Calculated properties

crystal & space group & system & functional & remark & result \\
\hline
kesterite Cu₂ZnGeS₄ & I-4 & Nb_Ge center, 1/4 substitution & TM & - & net spin moment of the cell 1 μB; largest spin moment on one atom 0.699 μB \\
Ba₃NiO₄ & R-3c & - & r2SCAN+rVV10 & - & net spin moment of the cell 8 μB; largest spin moment on one atom 1.377 μB \\
Be3ZnSe4 & P-43m & Ag substituting for Zn, 1 in 8 & LDA & doubtful & net spin moment of the cell 0.001 μB; largest spin moment on one atom 0.000 μB \\
ScAlO₃ perovskite & - & Hf_Al center, 1/8 substitution & v2-sregTM & - & net spin moment of the cell 1.002 μB \\
WSTe & - & In_W center (6-fold site) in a sheet, 1/12 substitution & LDA & doubtful & net spin moment of the cell 0.220 μB; largest spin moment on one atom 0.044 μB \\
SiGe & P-6m2 & As_Ge center (site 1 of 3), 1/24 substitution & HSE06 & doubtful & net spin moment of the cell 0.500 μB; largest spin moment on one atom 0.009 μB \\
TiCu₂ & Fd-3m & Ta_Ti center, 1/8 substitution & r2SCAN & doubtful & net spin moment of the cell 14.97 μB \\
LaLuAl₂O₆ & Imm2 & V_Lu⁰ center, 40-site supercell & PBEsol & - & net spin moment of the cell 2.998 μB; largest spin moment on one atom 0.247 μB \\
wolframite InNbO₄ & - & Te_In center, 1/4 substitution & PBEsol & - & net spin moment of the cell 0.968 μB; largest spin moment on one atom 0.138 μB \\
Cu2ZnSnS4 & I-4 & Ru substituting for Zn, 1 in 5 & r2SCAN+D3(BJ) & - & net spin moment of the cell 2 μB; largest spin moment on one atom 1.166 μB \\
MnSn₄Te₅ & I4 & V_Te⁰ center (next to 1 Mn and 5 Sn), 30-site supercell & LDA & not the ground state; doubtful: the moment doesn't fit the electron count, so bands are partly filled on this k-mesh & net spin moment of the cell 12.81 μB; largest spin moment on one atom 4.536 μB \\
SrTa₂O₆ & P4/mmm & Srᵢ⁰ center, 36-site supercell & TPSS & doubtful & net spin moment of the cell 0.209 μB; largest spin moment on one atom 0.020 μB \\